Calculated properties

crystal  space group  theory  computed band-gap energy [eV]
TlBeSbCl₆  P3  HSE  4.75
NaLiSr₂Br₆  R3  HSE  5.74
NaTlPb₂Br₆  R3  HSE  3.40
Na₂UNpN₄  P2/m  r²SCAN  0.12
BiSc₃(BO₃)₄  R32  HSE  5.23
Mn2ZrF8·6H2O  C2/c  HSE  5.52
MgMnO₂  Fd-3m  HSE  3.58
SrAg₂GaGe  I4mm  r²SCAN  0.00
Sr₃Ga₂Ge₃  Cmcm  r²SCAN  0.00
PdSbF₆  Fm-3m  HSE  0.08
GdOAt  P4/nmm  HSE  3.65
HfZrPt₆  P4/mmm  r²SCAN  0.00
Fr₂USe₃  Cmcm  HSE  2.51
RbMgInBi₂  I-4m2  HSE  0.00
La₂ScSnO  P4/mmm  r²SCAN  0.00
rubidium ferrate(VI) (Rb₂FeO₄)  Pnma  r2SCAN+U  2.19
Sr₃Ca₂Au  Immm  r²SCAN  0.00
Y₂HfO₅  P2₁/c  HSE  5.75
YMnF₇  P2₁/c  HSE  5.15
La₂MgCo  P4/mmm  r²SCAN  0.00
RbSrCoH6  F-43m  r²SCAN  2.35
Li₄YNp₃Se₈  R-3m  HSE  1.42
Tl₄Pa₃SbO₁₂  Im-3m  r²SCAN  2.44
CsMnPuCl6  P312  HSE  3.60
C₁₇H₁₄O₆  P-1  HSE  3.05
Sr₃Cu₉Ga₂  Immm  r²SCAN  0.00
Ca₂MgNi₃As₄  P-4m2  HSE  0.00
CsRb₃Mg₂Pb₂  Pm  HSE  0.14
AgP₂O₆  Cmcm  HSE  2.42
tin hexathiohypodiphosphate (Sn₂P₂S₆)  Pc  GW (G0W0 from r2SCAN)  3.26
C₁₀H₄Ba₂O₉  C2/c  HSE  3.75
KLaPuCl₆  P-31c  HSE  1.61